Simulation summary

When orthorhombic VCrP (Pnma, #62) is calculated with r²SCAN+rVV10, the density is 6.08 g/cm³, the energy above competing phases is 11 meV/atom, the cohesive energy is 4.73 eV/atom and the states at Fermi level is 0.56 per eV per atom. When cubic Ga$_{2}$Si$_{2}$O$_{5}$ (Fm$\bar{3}$m, #225) is calculated with HSE06, the net magnetic moment is 0.00 μB per atom. We ran r²SCAN+rVV10 on monoclinic RbAg(OH)$_{4}$ (C2/m, #12) and found that its formation energy is -0.99 eV per atom. We ran r²SCAN+rVV10 on NaSc18S21 (No. 189) and found that its mean surface energy of the equilibrium shape is 0.56 J/m², its share of the equilibrium shape on its main form of face is 64 %, its flatness of the equilibrium shape is 3.34, its elongation of the equilibrium shape is 1, its sphericity of the equilibrium shape is 0.70 and its formation energy of a 5 nm particle is -1.990 eV per atom. We ran HSE06 on rhombohedral AlCrO$_{3}$ (R$\bar{3}$, #148) and found that its formation energy is -2.74 eV per atom. When triclinic GdHf$_{6}$NbO$_{16}$ (P1, #1) is calculated with r²SCAN (remark: the magnetic order is undecided), the largest atomic moment is 6.82 μB, the magnetisation is 0.29 T and the lead of parallel spins over the best other order is 0.0 meV per magnetic atom. When rhombohedral Y$_{3}$Hf$_{4}$N$_{8}$ (R$\bar{3}$m, #166) is calculated with r²SCAN, the volume is 12.9 Å³ per atom. When triclinic VMo$_{6}$Se$_{8}$ (P1, #1) is calculated with r²SCAN, the density is 6.64 g/cm³, the energy above competing phases is 25 meV/atom, the cohesive energy is 4.55 eV/atom and the states at Fermi level is 0.22 per eV per atom. When the (102) tetragonal Na$_{5}$WSbSe$_{8}$ surface (P$\bar{4}$, #81) is calculated with r²SCAN+rVV10 (remark: perhaps lowered by a distortion), the surface energy is 0.40 J/m². Experimentally, In2Si2O7 (C2/m) has a density of 5.112 g/cm³. When monoclinic In$_{2}$Si$_{2}$O$_{7}$ (P2$_{1}$/c, #14) is calculated with r²SCANh, the calculated least direct gap is 4.60 eV, the density is 5.10 g/cm³ and the energy above competing phases is -25 meV/atom. When cubic ordered BeSe$_{0.25}$S$_{0.75}$ (P$\bar{4}$3m, #215) is calculated with evGW0 from r²SCAN, the least direct gap by evGW0 is 4.49 eV. In experiments on Ga2S3 (Cc), the cohesive energy is 3.92 eV per atom (heats of formation). In experiments on Ga2S3 (hexagonal), the density is 3.7 g/cm³. When monoclinic Ga$_{2}$S$_{3}$ (P2$_{1}$, #4) is calculated with r²SCAN+rVV10, the density is 3.20 g/cm³, the energy above competing phases is 26 meV/atom and the cohesive energy is 3.85 eV/atom.